Computed values

indium zinc oxide (amorphous, 1 In per 3 Zn), O atom (neighbours Zn at 1.91 Å (which has 4 O), Zn at 1.92 Å (3 O), Zn at 1.98 Å (4 O), Zn at 2.03 Å (4 O); 2.33 Å from the defect) with the most spin in its sphere at an O vacancy holding two H (charge +1; as two H on metals; the missing O was bonded to 1 In and 3 Zn; nearest metals In at 1.9 Å, Zn at 2.1 Å, Zn at 2.2 Å, Zn at 2.4 Å and In at 3.3 Å) by DFT-r2SCAN (remark: a learned potential made the glass; the structure isn't a minimum in HSE06; this form is never the stable one in HSE06) => integrated s spin density within the atom's PAW sphere 0.005 electrons, p contribution to the atom's net spin in its projector augmented-wave (PAW) sphere 0.211 electrons
(10$\bar{1}$4) surface of NiCl$_2$, ligand transfer Cl* + Si(CH3)3(NMe2) → NMe2* + SiCl(CH3)3, which hands NMe2 to a top Ni atom (originally bonded to 5 Cl), periodic surface cell, 1.44 nm² in area by r²SCAN+rVV10 => zero-point energy change upon adsorption prior to reaction 0 eV, zero-point energy correction to the reaction energy, from separated reactants to separated products 0.00 eV
ceria (CeO2) (Fm-3m), B on Ce's site, with the pure elements as reservoirs by r²SCAN with HSE06 band edges (remark: not checked against measurements) => defect formation enthalpy with the Fermi energy at midgap 7.59 eV, energetically most favorable charge state, Fermi level halfway between VBM and CBM -1 e
Ge (germanium), substitutional Rh atom, at the measured lattice, charge +1, atom: Ge with 1 Rh at 2.37 Å and 3 Ge at 2.48 Å, 2.4 Å from the defect by HSE06 ΔSCF on r²SCAN geometries (remark: such values missed their lab check; one k-point can split like atoms by about 0.3 eV) => E$_B$(Ge 2p) − E$_B$(Ge 2p, perfect crystal) 0.14 eV
alpha-aluminum(III) oxide, Nb substituting for Al, defect charge -1, spin magnetic moment 3 μ$_B$ by DFT-r2SCAN => d(Nb–O) for the 3 closest O atoms 2.11 Å, harmonic niobium–oxygen stretch constant for the 3 closest oxygen atoms 12.4 eV/Å², Nb–O distance (4th to 6th nearest O atoms) 2.17 Å, radial spring constant between niobium and the 4th to 6th closest oxygen atoms 8.9 eV/Å²
Ru (0001), bare, reaction Hacac → C5H7O2* + H* (by C-H scission; Hacac = acetylacetone (enol)), 1.01 nm² of surface per supercell by RPBE//r²SCAN+rVV10 (remark: r2SCAN+rVV10 missed its lab check on barriers) => activation energy from the adsorbed state 0.05 eV, apparent barrier (transition state vs. separated reactants) 0.49 eV
beta-trisilicon tetranitride (P6$_3$/m, No. 176), interstitial Fe, 300 K, defect conc. 1E20/cm3, q = +1, 3 unpaired e⁻, relaxation-time approx., excl. free-carrier scattering by PBEsol (partly with r²SCAN force constants) + T-matrix and Boltzmann transport (remark: the same calculation in r2SCAN missed its lab check on dopants that give free carriers; the defect's scattering is probably a little low; leaves out scattering by the defect's spin or reorientation; this method makes the pure crystal's conductivity far too high) => phonon frequency at 50% cumulative lattice thermal conductivity 5.5 THz, phonon mean free path (MFP) at which cumulative κ reaches 50% of the total 120 nm
Pt$_5$TlP (P4/mmm, No. 123), relaxed using the r2SCAN functional by r²SCAN with spin–orbit coupling => mean Fermi velocity v$_F$ 6.07 ×10⁵ m/s
adsorbed CF$_2$ on clean anatase-TiO$_2$(101), not dissociated, surface concentration 0.86E14 cm-2 by rev-vdW-DF2//r²SCAN+rVV10 (remark: not checked against measurements; at best metastable, as a reacted form is lower in r2SCAN+rVV10) => E$_{ads}$ (negative for stable adsorption) -1.41 eV
the reaction MoO2(C2H5)Cl* + H* → MoO2Cl* + C2H6* on Mo(110) by optB88-vdW//rev-vdW-DF2 (remark: the same calculation in rev-vdW-DF2 missed its lab check; further bonds break past the saddle) => E$_a$ relative to separately adsorbed reactants 1.13 eV
B at the Σ3 (112)[1-10] symmetric tilt grain boundary in fcc Ir, one solute atom per 0.72 nm² by RPBE (remark: the same calculation in r2SCAN missed its lab check) => segregation energy at the most stable site, relative to an interstitial site in bulk Ir (negative = favorable segregation) -1.45 eV
gas-phase dissociative electron attachment e⁻ + NHEt → NEt + H⁻, parent molecule: ethylaminyl radical by PBE0-D3(BJ)//ωB97X-D3(BJ) (remark: not checked against measurements) => thermochemical onset at 0 K 2.97 eV